Within DFT (r2SCAN), a neutral Ni vacancy defect (Vac_Ni) (next to 4 Au, 4 In and 3 Ni) in trigonal Ni2AuIn2 in P3m1, trigonal (30 atoms per supercell, pure elements as reference) is found to have an E_form of 0.43 eV.

Within DFT (r2SCAN), monoclinic Ca2IrRhO6 in C2/m, monoclinic is found to have a formation energy from the elements of -1.93 eV atom⁻¹.

Within DFT (r2SCAN), Ca substituting for Ga in SC16 GaAs in Pa-3 (1 in 16) is found to have an a-axis lattice constant of 7.006 Å, a mean dopant–neighbour distance over the 4 closest atoms of 2.832 Å and a volume change per atom of 1.935 %.

Within PET-OMAD-S (machine-learned potential), orthorhombic CaYRhGa in Amm2, orthorhombic is found to have a bulk modulus B_0 of 59 GPa.

monoclinic Pt7Ag5 in P2/m, monoclinic was studied in hybrid DFT (HSE06), where its density of states N(E) averaged over approximately E_F ± 0.4 eV equals 0.573 states/eV per atom.

Within hybrid DFT (HSE06), the (100) facet of orthorhombic Zn2AlNO2 in Cmc21, orthorhombic (d_slab = 4.7 Å) is found to have an ionization potential of 6.13 eV.

Mg replacing Sn (Mg_Sn) in chalcopyrite ZnSnP2 in I-42d, tetragonal (1/10 substitution) was studied in DFT-PBEsol (remark: doubtful), where its total spin moment per cell equals 0.438 Bohr magnetons and its largest on-site spin moment equals 0.024 Bohr magnetons.

Au replacing Co (Au_Co) (next to 6 Co and 6 Ru) in rhombohedral Ru2IrCo2 in R3m, rhombohedral (x_Au = 25%) was studied in optB86b-vdW (remark: doubtful), where its total spin moment per cell equals 2.97 Bohr magnetons.

Within r²SCAN+D3(BJ), a 2D slab of trigonal Al2Se3 in P3m1, trigonal (3L) is found to have a mean nearest-neighbor separation of 2.400 Å, a geometric thickness (center to center of the outermost atoms) of 25.24 Å and an average interlayer spacing of 9.519 Å.

TiVRuSn in F-43m was studied in HSE12s (remark: doubtful), where its calculated electronic band gap equals 0.62 eV.

orthorhombic NiTi2O5 in Cmcm, orthorhombic was studied in hybrid DFT (HSE06), where its mean atomic volume equals 11.2 Å³ per atom.

A neutral La-on-Ga antisite defect (La_Ga) in hexagonal LaGa3 in P63/mmc, hexagonal (24-atom supercell, Ga-rich conditions) was studied in hybrid DFT (HSE06) (remark: doubtful: it includes the strain energy of another functional's geometry), where its E_form equals 4.37 eV.

Within DFT (r2SCAN), Ag replacing Ca (Ag_Ca) in monoclinic CaLa2HfO6 in P21/c, monoclinic (1/4 substitution) is found to have a total spin moment per cell of 1 Bohr magnetons and a largest on-site spin moment of 0.454 Bohr magnetons.

monoclinic Zr2N2O in C2/m, monoclinic was studied in DFT-PBEsol, where its calculated min. direct gap equals 1.989 eV.

Within hybrid DFT (HSE06), monoclinic In2F3 in C2/m, monoclinic is found to have a calculated electronic band gap of 1.66 eV.

Within rev-vdW-DF2, cubic PtSbTe in P213, cubic (remark: doubtful: it includes the strain energy of another functional's geometry) is found to have a formation energy from the elements of -0.38 eV atom⁻¹.